Calculated properties

When Hf5TaN3 (C2/m) is calculated with r2SCAN, the crystallographic density Dx is 13.73 g/cm³, the energy relative to competing phases is 72 meV per atom, the atomisation energy per atom is 7.29 eV atom⁻¹ and the DOS(EF) is 0.32 per eV per atom.
When ZrMnFe (Cmcm) is calculated with r2SCAN, the crystallographic density Dx is 7.31 g/cm³, the energy relative to competing phases is 63 meV per atom, the atomisation energy per atom is 4.65 eV atom⁻¹ and the DOS(EF) is 0.95 per eV per atom.
We ran r²SCAN+rVV10 on stannous telluride (SnTe) (Pnma) and found that its crystallographic density Dx is 6.31 g/cm³, its energy relative to competing phases is 14 meV per atom and its atomisation energy per atom is 3.22 eV atom⁻¹. Measurements on SnTe (Fm-3m) find a density of 6.45 g/cm³ (298 K) and a cohesive energy of 568 kJ/mol (heats of formation).
We ran r²SCAN+rVV10 on Y3Cu9Al2 (Immm) and found that its crystallographic density Dx is 6.72 g/cm³, its energy relative to competing phases is 43 meV per atom, its atomisation energy per atom is 4.40 eV atom⁻¹ and its DOS(EF) is 0.47 per eV per atom.
We ran vdW-DF-cx on zirconium(IV) selenide (ZrSe2) (P-3m1) and found that its crystallographic density Dx is 5.61 g/cm³ and its energy relative to competing phases is -74 meV per atom. In experiments on it, the density is 5.48 g/cm³ (hexagonal).
When Mn3Ni5 (P4/mmm) is calculated with r2SCAN, the crystallographic density Dx is 8.28 g/cm³, the energy relative to competing phases is 27 meV per atom, the atomisation energy per atom is 4.34 eV atom⁻¹ and the DOS(EF) is 0.42 per eV per atom.
When NdAuIn (P-62m) is calculated with PBEsol, the crystallographic density Dx is 10.71 g/cm³, the energy relative to competing phases is -65 meV per atom and the DOS(EF) is 0.48 per eV per atom.
We ran r²SCAN+U on Ti2VO4 (P4322) and found that its crystallographic density Dx is 4.42 g/cm³ and its energy relative to competing phases is 55 meV per atom.
When Ra3Sb2O8 (R-3m) is calculated with r2SCAN, the crystallographic density Dx is 7.20 g/cm³, the energy relative to competing phases is 42 meV per atom and the atomisation energy per atom is 4.75 eV atom⁻¹.
When Y3Au4Al7 (C2/m) is calculated with r2SCAN, the crystallographic density Dx is 7.75 g/cm³, the energy relative to competing phases is -16 meV per atom, the atomisation energy per atom is 4.41 eV atom⁻¹ and the DOS(EF) is 0.28 per eV per atom.
We ran r2SCAN on triiron tetraselenide (Fe3Se4) (C2/m) and found that its crystallographic density Dx is 5.58 g/cm³, its energy relative to competing phases is 83 meV per atom, its atomisation energy per atom is 3.77 eV atom⁻¹ and its DOS(EF) is 0.46 per eV per atom. Experimentally, Fe3Se4 (C2/m) has a density of 6.52 g/cm³ (monoclinic, pseudo NiAs type, powder, 293 K, X-ray density from cell, neutron diffraction).
When Bi4As2S3 (P-3m1) is calculated with r²SCAN+rVV10, the crystallographic density Dx is 7.57 g/cm³, the energy relative to competing phases is 60 meV per atom and the atomisation energy per atom is 3.03 eV atom⁻¹.
We ran r²SCAN+U on Ca16Cr15MoO48 (P-1) and found that its crystallographic density Dx is 4.47 g/cm³ and its energy relative to competing phases is 40 meV per atom.
We ran r2SCAN on Cs2K5Au3 (Cmc21) and found that its crystallographic density Dx is 3.82 g/cm³, its energy relative to competing phases is 43 meV per atom, its atomisation energy per atom is 1.77 eV atom⁻¹ and its DOS(EF) is 0.61 per eV per atom.
When Zr2AlGe (P21/m) is calculated with r2SCAN, the crystallographic density Dx is 6.08 g/cm³, the energy relative to competing phases is 24 meV per atom, the atomisation energy per atom is 5.48 eV atom⁻¹ and the DOS(EF) is 0.44 per eV per atom.
When CrTi2O6 (C2/m) is calculated with r²SCAN+U, the crystallographic density Dx is 4.24 g/cm³ and the energy relative to competing phases is 81 meV per atom.
We ran r²SCAN+D4 on Bi2TeS2 (R3m) and found that its crystallographic density Dx is 6.97 g/cm³ and its energy relative to competing phases is 21 meV per atom.
When HfNb5C6 (C2/m) is calculated with PBEsol, the crystallographic density Dx is 8.84 g/cm³, the energy relative to competing phases is 8 meV per atom and the DOS(EF) is 0.35 per eV per atom.
When BiTiNbO6 (P1) is calculated with r2SCAN, the crystallographic density Dx is 6.12 g/cm³, the energy relative to competing phases is 10 meV per atom and the atomisation energy per atom is 6.02 eV atom⁻¹.
We ran r2SCAN on Sr2InGe (P21/m) and found that its crystallographic density Dx is 4.62 g/cm³, its energy relative to competing phases is 15 meV per atom, its atomisation energy per atom is 3.11 eV atom⁻¹ and its DOS(EF) is 0.50 per eV per atom.
We ran r2SCAN on ScTi15N8 (Imm2) and found that its crystallographic density Dx is 4.86 g/cm³, its energy relative to competing phases is 19 meV per atom, its atomisation energy per atom is 6.13 eV atom⁻¹ and its DOS(EF) is 0.46 per eV per atom.
We ran r2SCAN on CaAl2Si6O16 (P1) and found that its crystallographic density Dx is 2.60 g/cm³, its energy relative to competing phases is 21 meV per atom and its atomisation energy per atom is 6.43 eV atom⁻¹.
We ran r2SCAN on Ti4SnC3 (P63/mmc) and found that its crystallographic density Dx is 5.76 g/cm³, its energy relative to competing phases is 1 meV per atom, its atomisation energy per atom is 6.51 eV atom⁻¹ and its DOS(EF) is 0.33 per eV per atom.
We ran r2SCAN on nickel(II) niobate (NiNb2O6) (P42/mnm) and found that its crystallographic density Dx is 5.58 g/cm³, its energy relative to competing phases is 29 meV per atom and its atomisation energy per atom is 6.36 eV atom⁻¹.